DFT results

With r2SCAN meta-GGA, we obtain for CuMg2InS4 (I-42m, tetragonal) a formation enthalpy of -1.14 eV per atom.

With r2SCAN meta-GGA, we obtain for MoPd7 (C2/m) a formation enthalpy of -0.08 eV per atom.

Calculations on Hf5Ge2Si2 (Cmce, orthorhombic) with r2SCAN meta-GGA yield a formation enthalpy of -0.79 eV per atom.

Calculations on LuZnGaO4 (R3m, rhombohedral) with r2SCAN meta-GGA yield a formation enthalpy of -2.58 eV per atom.

Calculations on CuNbO3 (C2/m, monoclinic) with HSE06 hybrid DFT yield a formation enthalpy of -2.07 eV per atom.

Calculations on Hf44WB90 (Cmmm) with r2SCAN meta-GGA yield a formation enthalpy of -1.05 eV per atom.

With r2SCAN meta-GGA, we obtain for Mg3As2 (Ia-3) (no spin) a formation enthalpy of -0.79 eV per atom. When Mg3As2 (cubic, Ia-3) is measured, the formation enthalpy is -421 kJ/mol.

Calculations on BiScTe3 (P21/m, monoclinic) with r2SCAN+rVV10 yield a formation enthalpy of -0.83 eV per atom.

Calculations on Ga7BN8 (Cm, monoclinic) with r2SCAN meta-GGA yield a formation enthalpy of -0.61 eV per atom.

Calculations on BaNi2Cu3 (Cmcm, orthorhombic) with r2SCAN meta-GGA yield a formation enthalpy of 0.01 eV per atom.

With r2SCAN+rVV10, we obtain for MoIn3Al8Sb12 (P1, triclinic) a formation enthalpy of -0.10 eV per atom.

Calculations on ZrMnAl (Amm2, orthorhombic) with r2SCAN meta-GGA yield a formation enthalpy of -0.42 eV per atom.

With r2SCAN meta-GGA, we obtain for MoAlGe (P3212) a formation enthalpy of -0.27 eV per atom.

With r2SCAN meta-GGA, we obtain for LaPd6Si4 (P-6m2, hexagonal) a formation enthalpy of -0.79 eV per atom.

With GGA-PBEsol, we obtain for ScGe3 (Cmcm, orthorhombic) a formation enthalpy of -0.48 eV per atom.

With r2SCAN meta-GGA, we obtain for CeHf3O8 (P-1, triclinic) a formation enthalpy of -3.72 eV per atom.